Q: What does HSE give for the tetragonal TaNa$_{2}$RbSe$_{4}$ (100) surface [#121] (15.1-Å-thick slab)?
A: The ionization potential is 6.32 eV.